Relaxed structures from a DFT study of Pd on Si's site at the Lomer edge dislocation in Si (Fd-3m)

They can include metastable forms and reference structures, such as a clean host or a free molecule. Learned potentials proposed many of the starting structures, and made any amorphous part.

The defect in the dipole's cell (PdSi559, charge +2), relaxed in r2SCAN:
560
Lattice="19.118 -19.3038 -1.9265 19.1181 19.3038 1.9234 0 0 15.3992" pbc="T T T"
Si 19.194 -17.25 -0.005
Si 21.208 -15.866 -0.005
Si 17.377 -15.845 -0.005
Si 15.888 -11.682 -0.004
Si 19.622 -11.742 -0.004
Si 23.465 -11.734 -0.003
Si 12.114 -11.565 -0.005
Si 25.446 -10.372 -0.002
Si 14.04 -10.298 -0.003
Si 17.778 -10.318 -0.002
Si 21.546 -10.347 -0.003
Si 8.271 -6.468 0.001
Si 12.11 -6.473 0.001
Si 15.822 -6.306 -0.001
Si 19.527 -6.194 0.001
Si 23.398 -6.173 0
Si 27.356 -6.047 0.001
Si 31.281 -6.048 0.001
Si 10.193 -5.232 0.001
Si 6.489 -5.014 0
Si 13.895 -5.019 0.001
Si 17.581 -4.81 0
Si 21.397 -4.812 0.002
Si 25.295 -4.753 0.001
Si 33.335 -4.741 -0.001
Si 29.323 -4.592 0.003
Si 9.006 -1.236 -0.001
Si 11.387 -1.237 0.001
Si 5.411 -0.759 -0.002
Si 14.983 -0.758 -0.001
Si 1.538 -0.703 -0.003
Si 18.869 -0.69 -0.009
Si 22.744 -0.652 -0.039
Si 35.895 -0.664 -0.006
Si 26.726 -0.624 0.012
Si 31.948 -0.547 -0.005
Si 24.123 2.072 1.829
Si 18.84 -18.591 1.92
Si 17.575 -14.489 1.92
Si 21.392 -14.497 1.92
Si 19.525 -13.109 1.921
Si 23.392 -13.136 1.922
Si 15.819 -12.994 1.922
Si 10.181 -9.025 1.921
Si 14.044 -9.013 1.922
Si 17.779 -8.982 1.924
Si 21.548 -8.957 1.923
Si 25.448 -8.939 1.924
Si 29.313 -8.933 1.924
Si 12.116 -7.753 1.923
Si 8.26 -7.742 1.927
Si 15.89 -7.621 1.924
Si 19.626 -7.56 1.926
Si 23.468 -7.573 1.925
Si 27.377 -7.492 1.925
Si 10.195 -3.988 1.925
Si 6.588 -3.713 1.925
Si 13.802 -3.718 1.925
Si 17.393 -3.447 1.92
Si 21.226 -3.418 1.911
Si 25.179 -3.35 1.923
Si 33.461 -3.341 1.922
Si 29.334 -3.137 1.933
Si 8.509 -2.469 1.923
Si 11.883 -2.47 1.926
Si 4.986 -2.089 1.923
Si 15.404 -2.092 1.925
Si 19.209 -2.036 1.918
Si 23.085 -2.007 1.915
Si 35.562 -2.016 1.92
Si 27.1 -1.936 1.945
Si 31.565 -1.897 1.923
Si 7.939 1.9 1.923
Si 12.45 1.898 1.925
Si 3.937 2.024 1.922
Si 16.453 2.024 1.924
Si 20.316 2.057 1.918
Si 34.512 2.096 1.919
Si 27.614 2.465 1.917
Si 30.991 2.475 1.919
Si 10.193 3.113 1.924
Si 6.041 3.346 1.923
Si 14.346 3.345 1.925
Si 18.298 3.441 1.923
Si 22.134 3.458 1.892
Si 25.696 3.716 1.913
Si 32.912 3.721 1.919
Si 29.299 3.986 1.919
Si 8.255 7.481 1.925
Si 12.129 7.481 1.925
Si 16.033 7.572 1.928
Si 19.858 7.589 1.945
Si 23.606 7.639 1.935
Si 27.355 7.726 1.913
Si 10.192 8.923 1.925
Si 14.054 8.933 1.926
Si 17.939 8.975 1.935
Si 21.714 8.996 1.929
Si 25.452 9.02 1.928
Si 29.293 8.996 1.916
Si 23.681 13.003 1.926
Si 16.109 13.14 1.926
Si 19.974 13.117 1.926
Si 18.107 14.504 1.924
Si 21.924 14.497 1.924
Si 19.196 -17.25 3.845
Si 21.21 -15.866 3.845
Si 17.38 -15.845 3.845
Si 15.891 -11.682 3.848
Si 19.624 -11.741 3.847
Si 23.466 -11.734 3.847
Si 12.119 -11.563 3.849
Si 25.447 -10.372 3.849
Si 14.044 -10.295 3.85
Si 17.78 -10.317 3.85
Si 21.547 -10.347 3.848
Si 15.824 -6.304 3.847
Si 19.535 -6.181 3.844
Si 23.397 -6.167 3.848
Si 27.354 -6.043 3.849
Si 6.49 -5.014 3.85
Si 13.894 -5.022 3.85
Si 17.582 -4.805 3.847
Si 21.406 -4.79 3.844
Si 33.332 -4.736 3.847
Si 9.005 -1.237 3.849
Si 5.412 -0.759 3.849
Si 14.977 -0.76 3.849
Si 1.54 -0.704 3.847
Si 18.852 -0.702 3.848
Si 22.729 -0.661 3.842
Si 35.899 -0.664 3.845
Si 26.674 -0.558 3.844
Si 31.956 -0.547 3.847
Si 7.544 0.551 3.848
Si 3.599 0.673 3.847
Si 20.669 0.718 3.846
Si 24.544 0.76 3.818
Si 34.086 0.766 3.845
Si 28.118 1.241 3.846
Si 30.499 1.244 3.846
Si 10.194 4.572 3.849
Si 6.167 4.742 3.848
Si 21.935 4.801 3.838
Si 25.595 5.012 3.845
Si 33.011 5.021 3.845
Si 29.302 5.231 3.846
Si 8.23 6.035 3.849
Si 12.156 6.034 3.85
Si 19.981 6.191 3.848
Si 23.677 6.311 3.849
Si 27.38 6.464 3.846
Si 31.223 6.468 3.846
Si 18.291 15.876 3.848
Si 22.12 15.853 3.848
Si 20.304 17.259 3.845
Si 8.274 -6.466 3.851
Si 12.108 -6.479 3.85
Si 31.28 -6.046 3.852
Si 10.195 -5.231 3.85
Si 25.292 -4.746 3.85
Si 29.322 -4.59 3.855
Si 11.386 -1.238 3.851
Si 12.845 0.55 3.851
Si 16.79 0.673 3.85
Si 14.219 4.74 3.851
Si 18.113 4.805 3.85
Si 16.112 6.167 3.851
Si 21.719 10.329 3.854
Si 25.454 10.3 3.855
Si 14.058 10.366 3.852
Si 17.949 10.358 3.859
Si 16.031 11.74 3.854
Si 19.873 11.75 3.851
Si 23.609 11.689 3.85
Si 12.133 11.812 3.852
Si 18.84 -18.591 5.77
Si 17.575 -14.49 5.771
Si 21.392 -14.497 5.77
Si 19.525 -13.109 5.771
Si 23.392 -13.136 5.771
Si 15.818 -12.995 5.773
Si 10.182 -9.024 5.781
Si 14.046 -9.01 5.775
Si 17.784 -8.975 5.772
Si 21.548 -8.954 5.772
Si 25.447 -8.937 5.773
Si 29.313 -8.933 5.772
Si 12.118 -7.753 5.778
Si 8.26 -7.741 5.774
Si 15.892 -7.617 5.775
Si 23.468 -7.569 5.773
Si 19.632 -7.548 5.773
Si 27.376 -7.49 5.773
Si 10.195 -3.987 5.776
Si 6.587 -3.713 5.775
Si 13.8 -3.719 5.774
Si 17.388 -3.45 5.774
Si 21.221 -3.423 5.774
Si 25.169 -3.345 5.774
Si 33.459 -3.34 5.772
Si 29.318 -3.12 5.773
Si 8.508 -2.469 5.774
Si 11.882 -2.47 5.777
Si 4.986 -2.089 5.773
Si 15.402 -2.092 5.776
Si 19.204 -2.042 5.776
Si 23.072 -2.012 5.775
Si 35.562 -2.016 5.77
Si 27.064 -1.9 5.774
Si 31.563 -1.896 5.772
Si 7.939 1.899 5.774
Si 12.449 1.898 5.776
Si 3.937 2.024 5.772
Si 16.451 2.022 5.777
Si 20.313 2.053 5.776
Si 24.111 2.089 5.776
Si 34.514 2.096 5.77
Si 27.619 2.47 5.774
Si 30.996 2.475 5.773
Si 10.193 3.113 5.774
Si 6.042 3.345 5.772
Si 14.346 3.344 5.777
Si 18.297 3.437 5.777
Si 22.13 3.458 5.777
Si 25.701 3.719 5.775
Si 32.915 3.721 5.771
Si 29.305 3.989 5.774
Si 8.256 7.481 5.775
Si 12.132 7.48 5.775
Si 16.039 7.567 5.776
Si 19.882 7.555 5.777
Si 23.605 7.62 5.777
Si 27.368 7.736 5.776
Si 10.194 8.922 5.775
Si 14.059 8.93 5.775
Si 17.956 8.955 5.775
Si 21.72 8.987 5.776
Si 25.451 9.01 5.775
Si 29.302 9.005 5.774
Si 23.681 13.004 5.775
Si 16.105 13.146 5.774
Si 19.974 13.119 5.774
Si 18.107 14.506 5.772
Si 21.924 14.498 5.772
Si 19.194 -17.25 7.696
Si 21.209 -15.867 7.695
Si 17.378 -15.846 7.695
Si 15.889 -11.68 7.696
Si 19.623 -11.741 7.696
Si 23.465 -11.734 7.696
Si 12.114 -11.564 7.703
Si 25.446 -10.372 7.697
Si 14.04 -10.297 7.7
Si 17.779 -10.317 7.695
Si 21.546 -10.347 7.696
Si 8.272 -6.468 7.7
Si 12.112 -6.472 7.7
Si 15.826 -6.302 7.699
Si 19.536 -6.18 7.701
Si 23.397 -6.166 7.699
Si 27.354 -6.043 7.697
Si 31.28 -6.047 7.693
Si 10.194 -5.232 7.7
Si 6.49 -5.014 7.699
Si 13.897 -5.018 7.701
Si 17.583 -4.803 7.702
Si 21.407 -4.79 7.704
Si 25.293 -4.745 7.697
Si 33.334 -4.74 7.695
Si 29.322 -4.59 7.691
Si 9.005 -1.237 7.699
Si 11.386 -1.238 7.702
Si 5.412 -0.759 7.699
Si 14.977 -0.761 7.701
Si 1.539 -0.704 7.698
Si 18.852 -0.702 7.704
Si 22.728 -0.661 7.709
Si 35.899 -0.665 7.695
Si 26.674 -0.558 7.705
Si 31.955 -0.547 7.697
Si 7.544 0.551 7.698
Si 12.845 0.55 7.702
Si 3.6 0.672 7.697
Si 16.79 0.673 7.704
Si 20.669 0.718 7.707
Si 24.544 0.76 7.733
Si 34.086 0.766 7.695
Si 28.118 1.242 7.702
Si 30.498 1.244 7.7
Si 10.194 4.572 7.7
Si 6.168 4.742 7.698
Si 14.219 4.74 7.702
Si 18.113 4.805 7.703
Si 21.934 4.8 7.717
Si 25.594 5.011 7.706
Si 33.01 5.02 7.697
Si 29.302 5.23 7.702
Si 8.23 6.034 7.699
Si 12.156 6.034 7.7
Si 16.112 6.167 7.701
Si 19.981 6.19 7.706
Si 23.677 6.311 7.704
Si 27.379 6.463 7.704
Si 31.223 6.467 7.7
Si 21.719 10.329 7.698
Si 25.454 10.3 7.697
Si 14.059 10.364 7.698
Si 17.948 10.359 7.691
Si 16.031 11.741 7.694
Si 23.609 11.69 7.697
Si 12.135 11.809 7.698
Si 19.873 11.75 7.696
Si 18.29 15.876 7.698
Si 22.12 15.853 7.698
Si 20.304 17.259 7.695
Si 18.837 -18.592 9.62
Si 17.57 -14.489 9.62
Si 21.389 -14.497 9.62
Si 19.522 -13.109 9.621
Si 23.39 -13.136 9.621
Si 15.814 -12.993 9.621
Si 10.185 -9.016 9.625
Si 14.046 -9.009 9.623
Si 17.78 -8.981 9.62
Si 21.548 -8.956 9.621
Si 25.448 -8.938 9.621
Si 29.313 -8.933 9.621
Si 8.258 -7.741 9.625
Si 12.12 -7.748 9.625
Si 15.892 -7.619 9.624
Si 19.627 -7.559 9.62
Si 23.469 -7.573 9.621
Si 27.377 -7.491 9.621
Si 10.195 -3.988 9.625
Si 6.587 -3.714 9.625
Si 13.803 -3.717 9.625
Si 17.393 -3.447 9.628
Si 21.226 -3.418 9.638
Si 25.179 -3.35 9.624
Si 33.462 -3.343 9.621
Si 29.335 -3.138 9.612
Si 8.508 -2.469 9.624
Si 11.883 -2.471 9.627
Si 4.986 -2.09 9.623
Si 15.405 -2.09 9.628
Si 19.21 -2.035 9.636
Si 23.085 -2.006 9.636
Si 35.563 -2.017 9.62
Si 27.101 -1.937 9.602
Si 31.566 -1.899 9.62
Si 7.939 1.899 9.623
Si 12.45 1.898 9.627
Si 3.937 2.024 9.622
Si 16.453 2.023 9.63
Si 20.315 2.056 9.635
Si 34.512 2.095 9.62
Si 27.614 2.465 9.633
Si 30.992 2.474 9.626
Si 10.193 3.113 9.625
Si 6.041 3.345 9.622
Si 14.346 3.345 9.628
Si 18.298 3.44 9.632
Si 25.696 3.715 9.638
Si 32.912 3.72 9.623
Si 29.299 3.985 9.629
Si 8.255 7.481 9.623
Si 12.129 7.481 9.624
Si 16.034 7.572 9.624
Si 19.857 7.59 9.608
Si 23.605 7.639 9.618
Si 27.354 7.726 9.638
Si 10.192 8.922 9.623
Si 14.055 8.932 9.623
Si 17.939 8.975 9.614
Si 21.713 8.996 9.622
Si 25.451 9.02 9.622
Si 29.292 8.996 9.631
Si 23.681 13.003 9.623
Si 16.108 13.141 9.621
Si 19.973 13.118 9.622
Si 18.107 14.505 9.621
Si 21.924 14.497 9.621
Si 24.123 2.07 9.723
Si 22.134 3.457 9.664
Si 19.183 -17.249 11.545
Si 21.202 -15.867 11.544
Si 17.363 -15.845 11.544
Si 15.89 -11.68 11.546
Si 19.623 -11.741 11.545
Si 23.465 -11.734 11.546
Si 12.118 -11.56 11.548
Si 25.446 -10.372 11.547
Si 14.043 -10.295 11.548
Si 17.779 -10.318 11.546
Si 21.547 -10.347 11.546
Si 8.271 -6.467 11.55
Si 12.11 -6.473 11.549
Si 15.823 -6.305 11.548
Si 19.528 -6.194 11.545
Si 23.398 -6.172 11.547
Si 27.356 -6.047 11.546
Si 31.28 -6.048 11.545
Si 6.489 -5.014 11.549
Si 17.581 -4.809 11.55
Si 21.397 -4.811 11.547
Si 25.295 -4.753 11.546
Si 33.334 -4.741 11.546
Si 29.323 -4.592 11.543
Si 9.005 -1.236 11.549
Si 5.411 -0.759 11.549
Si 1.538 -0.704 11.548
Si 35.895 -0.665 11.546
Si 26.729 -0.626 11.536
Si 31.948 -0.549 11.548
Si 7.543 0.55 11.548
Si 3.598 0.672 11.546
Si 34.079 0.763 11.544
Si 10.191 4.573 11.549
Si 6.165 4.742 11.547
Si 21.872 4.887 11.533
Si 33.004 5.023 11.546
Si 8.228 6.035 11.549
Si 12.152 6.035 11.55
Si 19.936 6.243 11.533
Si 23.661 6.332 11.542
Si 21.717 10.331 11.549
Si 25.451 10.301 11.549
Si 14.057 10.367 11.547
Si 17.948 10.358 11.546
Si 16.031 11.74 11.547
Si 23.607 11.691 11.547
Si 12.132 11.813 11.546
Si 19.872 11.751 11.547
Si 18.291 15.874 11.548
Si 22.12 15.852 11.548
Si 20.304 17.258 11.545
Si 10.193 -5.232 11.55
Si 13.896 -5.019 11.55
Si 11.387 -1.238 11.551
Si 14.983 -0.758 11.552
Si 18.87 -0.689 11.562
Si 22.744 -0.652 11.591
Si 12.848 0.55 11.552
Si 16.798 0.675 11.557
Si 20.688 0.737 11.573
Si 24.659 0.657 11.638
Si 28.109 1.225 11.556
Si 30.489 1.243 11.551
Si 14.214 4.743 11.551
Si 18.103 4.817 11.552
Si 25.55 4.99 11.578
Si 29.284 5.229 11.555
Si 16.102 6.171 11.55
Si 27.35 6.444 11.569
Si 31.21 6.464 11.552
Si 18.837 -18.591 13.469
Si 17.569 -14.49 13.469
Si 21.389 -14.497 13.469
Si 19.521 -13.109 13.47
Si 23.39 -13.136 13.47
Si 15.813 -12.994 13.47
Si 10.185 -9.016 13.474
Si 14.046 -9.01 13.472
Si 17.781 -8.981 13.471
Si 21.549 -8.957 13.472
Si 25.448 -8.938 13.472
Si 29.313 -8.933 13.473
Si 8.258 -7.741 13.475
Si 12.12 -7.748 13.475
Si 15.892 -7.619 13.474
Si 19.627 -7.559 13.473
Si 23.469 -7.573 13.473
Si 27.377 -7.491 13.473
Si 10.193 -3.988 13.475
Si 6.587 -3.714 13.475
Si 13.801 -3.718 13.474
Si 17.388 -3.453 13.474
Si 21.21 -3.451 13.474
Si 25.179 -3.362 13.474
Si 33.462 -3.345 13.472
Si 29.334 -3.145 13.473
Si 8.508 -2.469 13.473
Si 11.881 -2.472 13.476
Si 4.985 -2.09 13.473
Si 15.403 -2.093 13.476
Si 23.06 -2.057 13.475
Si 19.207 -2.049 13.477
Si 27.105 -1.95 13.474
Si 35.562 -2.019 13.47
Si 31.565 -1.903 13.472
Si 7.937 1.899 13.473
Si 12.453 1.9 13.476
Si 3.932 2.024 13.471
Si 16.466 2.035 13.477
Pd 23.906 1.979 13.471
Si 20.392 2.125 13.477
Si 34.49 2.098 13.469
Si 27.523 2.447 13.474
Si 30.953 2.489 13.472
Si 10.193 3.113 13.474
Si 6.038 3.345 13.472
Si 14.349 3.348 13.476
Si 18.314 3.45 13.477
Si 22.153 3.634 13.478
Si 25.52 3.611 13.476
Si 32.885 3.724 13.47
Si 29.226 3.975 13.473
Si 8.255 7.482 13.473
Si 12.128 7.482 13.474
Si 16.032 7.574 13.475
Si 19.861 7.586 13.476
Si 23.601 7.635 13.476
Si 27.364 7.743 13.475
Si 10.192 8.923 13.474
Si 14.053 8.934 13.474
Si 17.942 8.973 13.474
Si 21.713 8.998 13.475
Si 25.447 9.018 13.474
Si 29.301 9.007 13.473
Si 23.68 13.003 13.474
Si 16.108 13.14 13.473
Si 19.973 13.117 13.474
Si 18.107 14.504 13.472
Si 21.923 14.497 13.472
Si 24.654 0.661 15.313
Si 7.544 0.551 15.398
Si 12.848 0.55 15.4
Si 3.598 0.673 15.396
Si 16.797 0.675 15.397
Si 20.687 0.736 15.381
Si 34.08 0.764 15.394
Si 28.11 1.226 15.392
Si 30.489 1.244 15.393
Si 10.191 4.573 15.399
Si 6.165 4.742 15.397
Si 14.214 4.744 15.401
Si 18.103 4.818 15.401
Si 21.873 4.888 15.422
Si 25.552 4.99 15.374
Si 33.003 5.022 15.394
Si 29.285 5.229 15.392
Si 8.228 6.035 15.398
Si 12.152 6.036 15.399
Si 16.102 6.172 15.401
Si 19.937 6.244 15.419
Si 23.662 6.333 15.41
Si 27.351 6.445 15.381
Si 31.21 6.464 15.392
Si 21.718 10.331 15.402
Si 25.451 10.301 15.4
Si 14.057 10.367 15.4
Si 17.948 10.357 15.403
Si 16.032 11.74 15.4
Si 23.607 11.691 15.399
Si 12.132 11.813 15.399
Si 19.872 11.751 15.399
Si 18.29 15.873 15.398
Si 22.119 15.852 15.398
Si 20.304 17.257 15.395
